Relaxed structures from a DFT study of B on Ga's site next to Cd on Ga's site in GaN (P63mc)

They can include metastable forms and reference structures, such as a clean host or a free molecule. Learned potentials proposed many of the starting structures, and made any amorphous part.

A periodic cell (BCdGa148N150, charge -1), relaxed in DD-r2SCAN (18.4% exact exchange):
300
Lattice="15.8551 0 0 -7.9275 13.7309 0 0 0 15.4707" pbc="T T T"
Ga 11.11 4.476 0
Ga 4.769 4.575 0.001
Ga 7.925 4.573 0.003
Ga 6.349 7.324 0
Ga -4.767 10.08 0.003
Ga 1.603 10.098 0
Ga 4.761 10.07 0.001
Ga -6.356 12.815 0.003
Ga -3.176 12.818 -0.001
Ga 0.01 12.821 0.001
Ga 3.213 12.853 0.007
N 12.664 1.828 1.676
N -0.009 1.834 1.938
N 3.163 1.83 1.941
N 6.342 1.829 1.943
N 9.512 1.831 1.939
N 1.591 4.577 1.946
N 4.76 4.577 1.948
N 7.924 4.577 1.948
N 11.093 4.568 1.943
N -3.172 7.329 1.947
N 0 7.329 1.946
N 3.172 7.324 1.946
N 6.345 7.323 1.946
N 9.518 7.319 1.943
N -4.761 10.073 1.948
N -1.587 10.071 1.944
N 1.59 10.076 1.946
N 4.758 10.066 1.945
N 7.925 10.073 1.943
N -6.346 12.814 1.947
N -3.174 12.815 1.945
N -0.001 12.815 1.945
N 3.173 12.811 1.946
N 6.333 12.819 1.938
N -1.587 4.577 2.162
Ga 11.128 0.932 2.504
Ga 14.226 0.944 2.493
Ga 12.68 3.622 2.532
Ga 1.57 0.918 2.568
Ga 4.751 0.917 2.571
Ga 7.932 0.916 2.571
Ga 0.004 3.663 2.599
Ga 3.169 3.662 2.575
Ga 6.342 3.66 2.579
Ga 9.511 3.661 2.575
Ga -1.587 6.412 2.602
Ga 1.579 6.406 2.574
Ga 4.756 6.408 2.577
Ga 7.931 6.407 2.577
Ga 11.109 6.397 2.569
Ga -3.173 9.154 2.577
Ga 0.002 9.155 2.575
Ga 3.171 9.154 2.577
Ga 6.343 9.154 2.578
Ga 9.512 9.152 2.573
Ga -4.762 11.903 2.579
Ga -1.587 11.9 2.576
Ga 1.588 11.905 2.576
Ga 4.756 11.898 2.574
Ga 7.918 11.908 2.57
N 1.581 0.912 4.517
N 4.755 0.916 4.52
N 7.927 0.915 4.518
N 11.108 0.919 4.473
N 14.249 0.925 4.469
N 12.662 3.633 4.506
N 0.019 3.652 4.549
N 3.174 3.661 4.524
N 6.342 3.66 4.525
N 9.506 3.661 4.519
N 1.585 6.408 4.526
N 4.758 6.408 4.523
N 7.927 6.407 4.524
N 11.1 6.404 4.521
N -3.175 9.158 4.526
N 0.002 9.159 4.524
N 3.171 9.155 4.524
N 6.341 9.154 4.524
N 9.51 9.153 4.522
N -4.759 11.902 4.525
N -1.587 11.902 4.523
N 1.584 11.903 4.522
N 4.755 11.896 4.517
N 7.923 11.902 4.517
N -1.588 6.429 4.555
Ga -0.012 1.824 5.141
Ga 9.521 1.827 5.134
Ga -1.594 4.57 5.112
Ga 11.099 4.568 5.145
Ga 3.172 12.824 5.134
Ga 6.336 12.828 5.13
Ga 3.165 1.83 5.152
Ga 6.342 1.829 5.155
Ga 12.678 1.825 5.152
Ga 1.588 4.576 5.165
Ga 4.757 4.576 5.155
Ga 7.928 4.575 5.157
Ga -3.175 7.326 5.165
Ga 0 7.327 5.165
Ga 3.17 7.323 5.154
Ga 6.343 7.323 5.156
Ga 9.516 7.32 5.153
Ga -4.76 10.07 5.155
Ga -1.587 10.07 5.155
Ga 1.586 10.073 5.155
Ga 4.756 10.07 5.157
Ga 7.926 10.072 5.154
Ga -6.347 12.817 5.152
Ga -3.173 12.817 5.155
Ga -0.001 12.817 5.155
N -0.006 1.824 7.091
N 3.169 1.828 7.099
N 6.342 1.829 7.102
N 9.514 1.828 7.086
N 12.681 1.825 7.096
N -1.59 4.574 7.079
N 1.586 4.576 7.11
N 4.758 4.576 7.101
N 7.929 4.575 7.104
N 11.096 4.574 7.094
N -3.176 7.324 7.111
N 0.001 7.326 7.11
N 3.174 7.325 7.099
N 6.343 7.323 7.102
N 9.512 7.323 7.101
N -4.76 10.07 7.102
N -1.587 10.071 7.101
N 1.586 10.072 7.101
N 4.757 10.071 7.103
N 7.927 10.07 7.101
N -6.346 12.815 7.1
N -3.173 12.816 7.102
N 0 12.816 7.102
N 3.171 12.817 7.085
N 6.34 12.816 7.082
Ga 1.579 0.916 7.732
Ga 4.754 0.916 7.737
Ga 7.931 0.917 7.735
Ga 11.095 0.913 7.727
Ga 14.268 0.911 7.726
Ga -0.011 3.659 7.727
Ga 3.171 3.659 7.735
Ga 6.342 3.66 7.736
Ga 9.517 3.656 7.734
Ga 12.686 3.663 7.724
Ga -1.587 6.398 7.73
Ga 1.587 6.409 7.734
Ga 4.756 6.407 7.735
Ga 7.929 6.406 7.736
Ga 11.096 6.401 7.736
Ga -3.173 9.155 7.735
Ga -0.001 9.156 7.736
Ga 3.171 9.155 7.735
Ga 6.342 9.154 7.736
Ga 9.512 9.153 7.736
Ga -4.76 11.901 7.734
Ga -1.586 11.901 7.736
Ga 1.589 11.903 7.733
Ga 4.756 11.906 7.73
Ga 7.921 11.903 7.732
N 1.581 0.916 9.678
N 4.755 0.916 9.683
N 7.932 0.917 9.684
N 11.093 0.911 9.666
N 14.268 0.908 9.662
N -0.008 3.658 9.68
N 3.174 3.658 9.676
N 6.343 3.659 9.68
N 9.517 3.654 9.684
N 12.684 3.659 9.668
N -1.586 6.399 9.68
N 1.59 6.41 9.672
N 4.758 6.407 9.679
N 7.929 6.406 9.681
N 11.095 6.399 9.68
N -3.172 9.157 9.678
N 0 9.159 9.678
N 3.171 9.155 9.68
N 6.342 9.154 9.681
N 9.511 9.152 9.682
N -4.76 11.901 9.679
N -1.586 11.901 9.681
N 1.59 11.904 9.681
N 4.756 11.905 9.681
N 7.92 11.902 9.681
Ga -0.013 1.823 10.317
Ga 3.165 1.83 10.318
Ga 6.343 1.829 10.317
Ga 9.523 1.825 10.33
Ga 12.682 1.825 10.288
Ga -1.596 4.569 10.339
Ga 1.585 4.577 10.301
Ga 4.756 4.575 10.314
Ga 7.931 4.573 10.313
Ga 11.107 4.567 10.325
Ga -3.174 7.321 10.306
Ga 0.002 7.323 10.305
Ga 3.171 7.323 10.316
Ga 6.343 7.322 10.315
Ga 9.516 7.319 10.32
Ga -4.758 10.069 10.316
Ga -1.586 10.069 10.317
Ga 1.586 10.072 10.316
Ga 4.756 10.072 10.312
Ga 7.927 10.072 10.317
Ga -6.346 12.817 10.315
Ga -3.173 12.815 10.316
Ga 0.001 12.816 10.316
Ga 3.172 12.824 10.326
Ga 6.339 12.825 10.327
N 12.678 1.809 12.203
N 1.597 4.584 12.233
N -3.184 7.33 12.239
N 0.011 7.33 12.238
N -0.027 1.808 12.256
N 3.161 1.828 12.264
N 6.346 1.827 12.263
N 9.535 1.819 12.281
N -1.608 4.561 12.295
N 4.761 4.576 12.257
N 7.93 4.573 12.256
N 11.11 4.559 12.271
N 3.175 7.325 12.259
N 6.346 7.322 12.259
N 9.519 7.317 12.266
N -4.761 10.072 12.258
N -1.586 10.069 12.261
N 1.59 10.078 12.259
N 4.758 10.071 12.256
N 7.927 10.074 12.263
N -6.347 12.814 12.257
N -3.173 12.815 12.26
N 0.001 12.815 12.26
N 3.174 12.831 12.276
N 6.335 12.832 12.278
Ga 1.565 0.915 12.901
Ga 4.752 0.916 12.896
Ga 7.939 0.914 12.899
Ga 11.143 0.932 12.945
Ga 14.221 0.941 12.939
Ga 0.02 3.65 12.882
Ga 12.666 3.582 12.945
Ga 3.168 3.664 12.895
Ga 6.344 3.66 12.894
Ga 9.514 3.658 12.9
Ga -1.588 6.427 12.884
Ga 1.583 6.406 12.89
Ga 4.758 6.406 12.894
Ga 7.931 6.403 12.894
Ga 11.112 6.39 12.898
Ga -3.175 9.151 12.896
Ga 0.004 9.154 12.896
Ga 3.172 9.155 12.894
Ga 6.343 9.154 12.892
Ga 9.514 9.151 12.896
Ga -4.763 11.902 12.894
Ga -1.586 11.9 12.895
Ga 1.592 11.909 12.898
Ga 4.756 11.9 12.896
Ga 7.919 11.91 12.898
N 1.548 0.894 14.842
N 4.755 0.918 14.84
N 7.968 0.919 14.843
N 0.176 3.567 14.76
N 3.208 3.661 14.835
N 6.347 3.658 14.836
N 9.48 3.654 14.835
N 11.124 6.35 14.844
N 1.59 6.411 14.835
N 4.763 6.41 14.839
N 7.932 6.404 14.838
N -1.586 6.596 14.77
N 9.507 9.149 14.842
N -3.192 9.186 14.838
N 0.025 9.197 14.838
N 3.177 9.158 14.838
N 6.344 9.154 14.836
N -4.768 11.907 14.838
N -1.582 11.911 14.839
N 1.615 11.94 14.842
N 4.756 11.89 14.835
N 7.891 11.933 14.843
N 11.288 0.986 14.921
N 14.034 1.037 14.909
N 12.504 3.274 14.859
B 12.619 1.822 15.438
Ga -0.068 1.841 15.462
Ga 3.145 1.831 15.462
Ga 6.357 1.829 15.467
Ga 9.581 1.835 15.468
Cd -1.642 4.527 15.457
Ga 1.604 4.565 15.463
Ga -3.168 7.342 15.466
Ga 0.001 7.347 15.463
Ga 3.17 7.323 15.469
Ga 9.533 7.299 15.467
Ga -1.585 10.072 15.465
Ga 7.917 10.084 15.468
Ga 6.288 12.88 15.467

A periodic cell (BCdGa148N150, charge -1), relaxed in r2SCAN:
300
Lattice="15.919 0 0 -7.9595 13.7863 0 0 0 15.5531" pbc="T T T"
Ga 11.157 4.494 0.001
Ga 4.788 4.593 0.002
Ga 7.957 4.591 0.004
Ga 3.182 7.353 -0.001
Ga 6.375 7.354 0.001
Ga -4.786 10.121 0.003
Ga 1.61 10.139 0.001
Ga 4.78 10.11 0.002
Ga 7.949 10.125 -0.001
Ga -6.382 12.867 0.003
Ga -3.188 12.869 0
Ga 0.01 12.873 0.002
Ga 3.226 12.905 0.007
N 12.715 1.836 1.679
N -0.01 1.842 1.947
N 3.176 1.837 1.95
N 9.55 1.839 1.948
N 6.359 12.871 1.947
N 6.368 1.836 1.952
N 1.597 4.596 1.955
N 4.779 4.595 1.957
N 7.956 4.595 1.957
N 11.138 4.586 1.952
N 9.556 7.349 1.952
N -3.185 7.358 1.956
N 0 7.358 1.956
N 3.184 7.353 1.955
N 6.37 7.353 1.955
N -4.78 10.114 1.958
N -1.593 10.112 1.953
N 1.596 10.117 1.956
N 4.777 10.107 1.955
N 7.957 10.113 1.952
N -6.372 12.865 1.956
N -3.187 12.867 1.954
N -0.001 12.867 1.954
N 3.186 12.862 1.955
N -1.594 4.596 2.172
Ga 11.174 0.936 2.519
Ga 14.283 0.948 2.507
Ga 12.732 3.636 2.545
Ga 1.576 0.922 2.582
Ga 4.77 0.921 2.586
Ga 7.964 0.919 2.586
Ga 0.004 3.678 2.613
Ga 3.181 3.677 2.59
Ga 6.368 3.675 2.594
Ga 9.55 3.675 2.589
Ga -1.594 6.438 2.617
Ga 1.586 6.431 2.589
Ga 4.776 6.433 2.591
Ga 7.963 6.432 2.592
Ga 11.154 6.423 2.584
Ga -3.186 9.19 2.592
Ga 0.002 9.192 2.589
Ga 3.183 9.19 2.591
Ga 6.369 9.191 2.592
Ga 9.55 9.189 2.588
Ga -1.594 11.948 2.59
Ga 4.775 11.946 2.588
Ga -4.781 11.951 2.594
Ga 1.594 11.953 2.591
Ga 7.95 11.956 2.584
N 1.587 0.916 4.54
N 4.774 0.92 4.543
N 7.959 0.918 4.541
N 11.153 0.923 4.496
N 14.307 0.929 4.492
N 12.714 3.647 4.529
N 3.187 3.676 4.547
N 6.368 3.675 4.548
N 9.544 3.676 4.542
N 1.591 6.434 4.549
N 4.777 6.434 4.546
N 7.959 6.433 4.547
N 11.145 6.43 4.544
N -3.188 9.195 4.549
N 0.002 9.196 4.547
N 3.184 9.192 4.547
N 6.367 9.191 4.547
N 9.548 9.19 4.545
N -4.778 11.95 4.548
N 4.774 11.944 4.54
N 7.955 11.95 4.54
N -1.594 11.95 4.546
N 1.59 11.951 4.545
N 0.019 3.667 4.572
N -1.594 6.455 4.578
Ga -1.601 4.588 5.141
Ga -0.012 1.832 5.169
Ga 3.178 1.837 5.18
Ga 6.368 1.836 5.183
Ga 9.56 1.835 5.163
Ga 12.729 1.833 5.181
Ga 1.594 4.594 5.194
Ga 4.776 4.594 5.184
Ga 7.96 4.593 5.186
Ga 11.144 4.586 5.173
Ga 9.554 7.35 5.182
Ga -3.188 7.356 5.194
Ga 0 7.357 5.193
Ga 3.182 7.352 5.182
Ga 6.368 7.352 5.185
Ga -4.779 10.111 5.184
Ga -1.593 10.11 5.183
Ga 1.592 10.113 5.184
Ga 4.775 10.111 5.185
Ga 7.958 10.113 5.183
Ga -6.372 12.869 5.181
Ga -3.186 12.869 5.183
Ga -0.001 12.868 5.183
Ga 3.185 12.876 5.162
Ga 6.362 12.88 5.159
N -0.006 1.832 7.128
N 3.181 1.836 7.136
N 6.367 1.836 7.139
N 9.552 1.836 7.122
N 12.732 1.832 7.133
N -1.597 4.592 7.116
N 1.593 4.595 7.147
N 4.777 4.595 7.138
N 7.961 4.593 7.141
N 11.141 4.593 7.131
N -3.189 7.353 7.148
N 0.001 7.355 7.147
N 3.186 7.354 7.136
N 6.369 7.352 7.139
N 9.551 7.352 7.137
N -4.779 10.111 7.138
N -1.593 10.112 7.137
N 1.593 10.112 7.138
N 4.776 10.112 7.14
N 7.959 10.111 7.138
N -6.371 12.867 7.136
N -3.185 12.867 7.139
N 0 12.868 7.139
N 3.183 12.869 7.122
N 6.365 12.868 7.119
Ga 1.586 0.92 7.775
Ga 4.773 0.919 7.779
Ga 7.963 0.921 7.777
Ga 11.14 0.916 7.769
Ga 14.325 0.915 7.768
Ga -0.011 3.674 7.769
Ga 3.184 3.674 7.777
Ga 6.368 3.675 7.778
Ga 9.556 3.671 7.777
Ga 12.737 3.677 7.766
Ga -1.593 6.424 7.773
Ga 1.594 6.435 7.776
Ga 4.776 6.433 7.777
Ga 7.961 6.432 7.778
Ga 11.14 6.427 7.778
Ga -3.185 9.192 7.778
Ga -0.001 9.193 7.778
Ga 3.184 9.192 7.777
Ga 6.368 9.191 7.778
Ga 9.55 9.19 7.778
Ga -4.779 11.949 7.776
Ga -1.593 11.949 7.778
Ga 1.595 11.951 7.775
Ga 4.775 11.954 7.772
Ga 7.953 11.951 7.774
N 1.587 0.92 9.729
N 4.774 0.92 9.733
N 7.964 0.921 9.734
N 11.138 0.915 9.717
N 14.325 0.912 9.713
N -0.008 3.673 9.731
N 3.187 3.672 9.727
N 6.369 3.674 9.731
N 9.555 3.669 9.735
N 12.735 3.674 9.719
N -1.593 6.425 9.731
N 1.596 6.436 9.723
N 4.777 6.433 9.73
N 7.961 6.432 9.732
N 11.139 6.424 9.731
N -3.185 9.194 9.728
N 0 9.196 9.729
N 3.184 9.192 9.73
N 6.368 9.191 9.731
N 9.55 9.188 9.733
N -4.779 11.949 9.73
N -1.592 11.949 9.732
N 1.596 11.952 9.732
N 4.775 11.953 9.732
N 7.952 11.95 9.731
Ga 12.734 1.832 10.344
Ga -0.013 1.83 10.373
Ga 3.178 1.837 10.374
Ga 6.369 1.836 10.373
Ga 9.561 1.832 10.386
Ga -1.602 4.587 10.396
Ga 1.591 4.596 10.357
Ga 4.776 4.594 10.37
Ga 7.963 4.592 10.369
Ga 11.152 4.586 10.382
Ga 9.555 7.348 10.376
Ga -3.187 7.351 10.362
Ga 0.002 7.353 10.361
Ga 3.184 7.352 10.371
Ga 6.369 7.351 10.371
Ga -4.777 10.11 10.371
Ga -1.593 10.109 10.373
Ga 1.593 10.113 10.372
Ga 4.775 10.113 10.368
Ga 7.959 10.112 10.373
Ga -6.372 12.869 10.371
Ga -3.186 12.867 10.372
Ga 0.001 12.867 10.371
Ga 3.185 12.876 10.382
Ga 6.364 12.877 10.383
N -0.027 1.815 12.321
N 3.174 1.835 12.328
N 6.372 1.834 12.328
N 9.573 1.826 12.346
N 12.73 1.816 12.268
N 1.603 4.602 12.298
N 4.78 4.594 12.321
N 7.962 4.592 12.32
N 11.155 4.577 12.336
N 9.557 7.346 12.33
N -3.197 7.359 12.303
N 0.011 7.36 12.303
N 3.188 7.355 12.323
N 6.371 7.352 12.323
N -4.78 10.113 12.322
N -1.593 10.11 12.325
N 1.597 10.119 12.324
N 4.777 10.111 12.32
N 7.959 10.114 12.327
N -6.372 12.866 12.321
N -3.186 12.867 12.324
N 0.001 12.867 12.324
N 3.187 12.883 12.34
N 6.361 12.884 12.342
N -1.614 4.579 12.36
Ga 1.571 0.919 12.971
Ga 4.771 0.92 12.966
Ga 7.971 0.918 12.969
Ga 11.187 0.935 13.015
Ga 14.279 0.945 13.009
Ga 12.717 3.597 13.016
Ga 0.02 3.665 12.952
Ga 3.181 3.679 12.965
Ga 6.37 3.675 12.963
Ga 9.553 3.673 12.969
Ga 1.589 6.432 12.959
Ga 4.777 6.432 12.964
Ga 7.964 6.429 12.964
Ga 11.157 6.416 12.968
Ga -1.594 6.453 12.954
Ga -3.188 9.189 12.965
Ga 0.004 9.191 12.966
Ga 3.185 9.192 12.963
Ga 6.368 9.191 12.962
Ga 9.552 9.188 12.965
Ga -4.782 11.95 12.963
Ga -1.592 11.948 12.964
Ga 4.775 11.947 12.966
Ga 1.598 11.957 12.967
Ga 7.951 11.958 12.968
N 0.176 3.582 14.838
N -1.592 6.624 14.847
N 1.553 0.898 14.921
N 4.774 0.921 14.918
N 8 0.923 14.921
N 12.555 3.283 14.939
N 3.221 3.676 14.913
N 6.373 3.673 14.914
N 9.519 3.669 14.913
N 1.596 6.437 14.913
N 4.783 6.435 14.917
N 7.964 6.43 14.916
N 11.169 6.375 14.922
N -3.205 9.223 14.916
N 0.025 9.234 14.916
N 3.189 9.195 14.916
N 6.369 9.19 14.914
N 9.546 9.186 14.92
N 4.775 11.938 14.913
N -4.787 11.955 14.916
N -1.589 11.959 14.917
N 1.621 11.988 14.92
N 7.923 11.982 14.921
N 11.336 0.991 15.001
N 14.086 1.044 14.989
Ga -0.069 1.849 15.545
Ga 3.158 1.839 15.545
B 12.67 1.829 15.518
Cd -1.651 4.546 15.54
Ga 1.61 4.584 15.547
Ga -3.181 7.372 15.549
Ga 0.001 7.376 15.547
Ga -1.592 10.113 15.549
Ga 6.383 1.836 15.551
Ga 9.62 1.842 15.551
Ga 9.571 7.328 15.551
Ga 6.313 12.933 15.55

A periodic cell (BCdGa148N150, net moment 1 μB), relaxed in HSEsol:
300
Lattice="15.8109 0 0 -7.9054 13.6926 0 0 0 15.4283" pbc="T T T"
Ga -0.062 1.818 0.001
Ga 9.552 1.83 0.008
B 12.627 1.756 0.015
Ga 11.053 4.513 0.031
Ga 4.752 4.562 0.001
Ga 7.902 4.565 0.005
Ga -3.165 7.342 0.001
Ga 6.328 7.303 0
Ga 9.498 7.291 0
Ga 4.746 10.037 0.001
Ga -4.755 10.059 0.004
Ga 1.601 10.073 0
Ga 7.895 10.055 -0.001
Ga -6.336 12.778 0.005
Ga -3.166 12.784 -0.001
Ga 0.01 12.789 0.002
Ga 3.208 12.811 0.009
Ga 6.276 12.827 0.005
N 12.641 1.808 1.668
N -0.009 1.825 1.935
N 3.154 1.824 1.934
N 6.326 1.824 1.937
N 9.49 1.827 1.937
N 1.575 4.561 1.935
N 4.743 4.563 1.939
N 7.903 4.563 1.941
N 11.063 4.555 1.947
N -3.166 7.31 1.941
N -0.007 7.305 1.937
N 3.158 7.301 1.938
N 6.325 7.301 1.939
N 9.491 7.297 1.939
N -4.749 10.046 1.943
N -1.583 10.044 1.937
N 1.584 10.047 1.938
N 4.743 10.036 1.939
N 7.903 10.042 1.937
N -6.329 12.777 1.942
N -3.165 12.781 1.939
N 0 12.781 1.939
N 3.166 12.776 1.937
N 6.317 12.777 1.936
N -1.602 4.555 2.129
Ga 11.095 0.923 2.507
Ga 14.197 0.927 2.502
Ga 12.634 3.598 2.539
Ga 1.571 0.912 2.565
Ga 4.739 0.915 2.566
Ga 7.908 0.912 2.568
Ga 0.001 3.644 2.593
Ga 6.321 3.649 2.573
Ga 9.477 3.648 2.578
Ga 3.157 3.651 2.568
Ga -1.591 6.399 2.598
Ga 1.572 6.387 2.568
Ga 4.741 6.389 2.57
Ga 7.906 6.389 2.573
Ga 11.075 6.387 2.574
Ga -3.165 9.134 2.573
Ga -0.001 9.13 2.568
Ga 3.16 9.126 2.57
Ga 6.324 9.126 2.572
Ga 9.485 9.127 2.569
Ga -4.747 11.87 2.574
Ga -1.583 11.869 2.57
Ga 1.581 11.871 2.571
Ga 4.743 11.859 2.571
Ga 7.9 11.869 2.568
N 1.576 0.91 4.506
N 4.741 0.914 4.507
N 7.906 0.912 4.507
N 11.079 0.916 4.462
N 14.21 0.92 4.461
N 0.01 3.643 4.531
N 6.323 3.65 4.512
N 12.627 3.618 4.494
N 3.161 3.651 4.509
N 9.479 3.65 4.511
N -1.586 6.403 4.538
N 1.578 6.388 4.511
N 4.743 6.389 4.509
N 7.905 6.388 4.512
N 11.068 6.385 4.513
N -3.166 9.131 4.514
N 0 9.131 4.51
N 3.161 9.128 4.51
N 6.323 9.127 4.511
N 9.484 9.127 4.51
N -4.746 11.868 4.513
N -1.582 11.869 4.51
N 1.58 11.87 4.508
N 4.741 11.862 4.506
N 7.902 11.867 4.507
Ga -0.011 1.818 5.129
Ga 3.157 1.824 5.139
Ga 6.324 1.824 5.142
Ga 9.494 1.821 5.125
Ga 12.643 1.815 5.146
Ga -1.593 4.555 5.11
Ga 1.582 4.563 5.15
Ga 4.741 4.563 5.141
Ga 7.902 4.563 5.147
Ga 11.066 4.555 5.137
Ga 0 7.306 5.149
Ga 3.16 7.301 5.139
Ga 6.323 7.301 5.143
Ga 9.486 7.301 5.143
Ga -4.747 10.043 5.143
Ga -1.582 10.043 5.141
Ga 1.581 10.043 5.141
Ga 4.742 10.04 5.144
Ga 7.903 10.042 5.143
Ga -6.328 12.78 5.141
Ga -3.164 12.781 5.142
Ga -0.001 12.78 5.142
Ga 3.163 12.785 5.124
Ga 6.319 12.786 5.121
Ga -3.167 7.307 5.154
N -0.006 1.82 7.072
N 3.16 1.823 7.079
N 6.325 1.824 7.083
N 9.489 1.823 7.069
N 12.646 1.82 7.081
N -1.587 4.56 7.065
N 1.58 4.562 7.089
N 4.744 4.563 7.081
N 7.907 4.562 7.087
N 11.066 4.561 7.079
N -3.167 7.303 7.092
N 0 7.305 7.088
N 3.164 7.303 7.079
N 6.325 7.302 7.083
N 9.485 7.302 7.083
N -4.747 10.042 7.082
N -1.582 10.043 7.08
N 1.582 10.044 7.081
N 4.743 10.043 7.084
N 7.904 10.041 7.083
N -6.328 12.779 7.081
N -3.163 12.78 7.082
N 0.001 12.781 7.083
N 3.162 12.781 7.067
N 6.322 12.779 7.065
Ga 1.577 0.913 7.711
Ga 4.741 0.913 7.715
Ga 7.908 0.914 7.714
Ga 11.063 0.908 7.708
Ga 14.23 0.906 7.705
Ga -0.009 3.648 7.707
Ga 3.163 3.648 7.712
Ga 6.324 3.65 7.715
Ga 9.489 3.646 7.715
Ga 12.65 3.651 7.706
Ga -1.582 6.383 7.709
Ga 1.583 6.391 7.71
Ga 4.743 6.389 7.713
Ga 7.905 6.389 7.716
Ga 11.064 6.385 7.715
Ga -3.164 9.132 7.713
Ga -0.001 9.132 7.712
Ga 3.161 9.128 7.713
Ga 6.324 9.128 7.714
Ga 9.485 9.128 7.715
Ga -4.746 11.868 7.713
Ga -1.582 11.868 7.714
Ga 1.584 11.869 7.712
Ga 4.743 11.871 7.71
Ga 7.9 11.868 7.712
N 11.064 0.909 9.644
N 14.229 0.905 9.638
N 3.166 3.647 9.649
N 12.65 3.65 9.649
N 1.585 6.392 9.645
N 1.577 0.913 9.652
N 4.743 0.914 9.656
N 7.911 0.916 9.658
N -0.007 3.646 9.657
N 6.326 3.65 9.655
N 9.492 3.645 9.662
N -1.581 6.384 9.655
N 4.744 6.389 9.652
N 7.907 6.388 9.656
N 11.064 6.381 9.656
N -3.163 9.133 9.65
N 0.001 9.135 9.65
N 3.162 9.129 9.652
N 6.325 9.128 9.655
N 9.485 9.126 9.656
N -4.746 11.869 9.652
N -1.581 11.87 9.654
N 1.587 11.872 9.655
N 4.743 11.872 9.657
N 7.898 11.869 9.656
Ga -0.011 1.814 10.287
Ga 3.158 1.824 10.287
Ga 6.326 1.824 10.288
Ga 9.496 1.819 10.3
Ga 12.65 1.816 10.254
Ga -1.586 4.56 10.298
Ga 1.584 4.565 10.269
Ga 4.744 4.563 10.284
Ga 7.908 4.562 10.284
Ga 11.075 4.558 10.292
Ga -3.166 7.306 10.274
Ga 0.005 7.307 10.272
Ga 3.163 7.303 10.285
Ga 6.325 7.302 10.286
Ga 9.488 7.301 10.29
Ga -4.745 10.043 10.285
Ga -1.581 10.043 10.286
Ga 1.583 10.045 10.285
Ga 4.743 10.042 10.282
Ga 7.905 10.043 10.288
Ga -6.328 12.78 10.285
Ga -3.164 12.78 10.286
Ga 0.001 12.781 10.285
Ga 3.164 12.786 10.296
Ga 6.322 12.786 10.299
N -0.028 1.799 12.226
N 3.152 1.823 12.229
N 6.331 1.822 12.23
N 12.649 1.808 12.175
N 11.086 4.547 12.247
N 1.592 4.57 12.2
N 4.748 4.563 12.223
N 7.912 4.561 12.224
N -3.176 7.314 12.204
N 0.013 7.314 12.203
N 3.165 7.304 12.224
N 6.328 7.301 12.226
N 9.494 7.296 12.233
N -4.748 10.046 12.223
N -1.581 10.044 12.225
N 4.745 10.042 12.222
N 7.905 10.046 12.229
N 1.587 10.053 12.225
N -6.329 12.778 12.223
N -3.164 12.781 12.225
N 0.003 12.782 12.226
N 3.169 12.799 12.245
N 6.318 12.798 12.248
N 9.512 1.815 12.251
N -1.594 4.555 12.262
Ga 0.027 3.634 12.83
Ga -1.582 6.425 12.835
Ga 1.565 0.909 12.862
Ga 4.74 0.914 12.858
Ga 7.916 0.912 12.862
Ga 11.112 0.928 12.899
Ga 14.185 0.932 12.907
Ga 9.487 3.648 12.857
Ga 12.65 3.586 12.851
Ga 3.163 3.652 12.854
Ga 6.327 3.65 12.855
Ga 1.579 6.39 12.851
Ga 4.744 6.389 12.857
Ga 7.908 6.388 12.858
Ga 11.081 6.382 12.86
Ga -3.166 9.134 12.857
Ga 0.005 9.136 12.856
Ga 3.163 9.13 12.856
Ga 6.325 9.128 12.856
Ga 9.487 9.129 12.858
Ga -4.748 11.87 12.856
Ga -1.581 11.87 12.857
Ga 1.587 11.878 12.859
Ga 4.744 11.863 12.859
Ga 7.9 11.875 12.862
N 0.142 3.549 14.715
N -1.593 6.58 14.723
N 1.541 0.894 14.801
N 4.744 0.918 14.798
N 7.953 0.923 14.802
N 12.455 3.225 14.822
N 3.186 3.649 14.792
N 6.334 3.649 14.794
N 9.479 3.645 14.794
N 11.095 6.342 14.805
N 1.577 6.39 14.792
N 4.747 6.39 14.797
N 7.911 6.387 14.797
N 3.165 9.132 14.795
N 6.325 9.128 14.794
N 9.482 9.127 14.8
N -3.183 9.167 14.794
N 0.022 9.175 14.794
N -4.753 11.878 14.796
N -1.575 11.883 14.796
N 1.614 11.916 14.799
N 4.743 11.859 14.794
N 7.871 11.9 14.802
N 11.275 1.016 14.879
N 13.992 1.029 14.885
Ga 3.139 1.822 15.421
Ga 6.34 1.824 15.426
Cd -1.587 4.569 15.424
Ga 1.596 4.555 15.421
Ga 0.004 7.339 15.421
Ga 3.159 7.302 15.425
Ga -1.582 10.052 15.424
